Simulation summary

According to r2SCAN, the NiMoN2 (10-12) surface (P63/mmc) has a workfunction of 5.10 eV. At the r2SCAN level, the (010) surface of MnFe3Ga (P21/m) shows a workfunction of 4.63 eV. According to r2SCAN, the Sc9Mg3O2 (02-21) surface (P-3m1) has a workfunction of 3.92 eV. According to r2SCAN, the (110) surface of MnFe6Co2 (C2/m) has a workfunction of 4.05 eV. At the r2SCAN level, the β-manganese monoboride (210) surface shows a workfunction of 4.89 eV. According to r2SCAN, the YMgSi (10-14) surface (P63/mmc) has a workfunction of 3.73 eV. At the r2SCAN level, the (001) surface of LiTi3O4 (C2/m) shows a workfunction of 1.48 eV. According to r2SCAN, the AgZn3 (010) surface (Pmmn) has a workfunction of 4.62 eV. At the r2SCAN level, the Sc5O6 (11-1) surface (C2/m) shows a workfunction of 2.96 eV. At the r2SCAN level, the CoZn2Al6 (103) surface (I4/mmm) (NM calculation) shows a workfunction of 4.35 eV. At the r2SCAN level, the (110) surface of TcAlGe (I4mm) shows a workfunction of 4.20 eV. According to r2SCAN, the YZr2N3 (001) surface (P4/nmm) has a workfunction of 1.80 eV.